First-principles data

Al3GaN4(120) (Pmn2_1)
functional: DFT-r2SCAN
surface energy σ: 2.32 J/m2

C3Nb2V2(001) (C2/m)
functional: DFT-r2SCAN
surface energy σ: 2.38 J/m2

Si2Te3(010) (C2/c)
functional: DFT-r2SCAN
surface energy σ: 0.05 J/m2

DyLaO5S2Ti2(100) (I4mm)
functional: DFT-r2SCAN
surface energy σ: 1.03 J/m2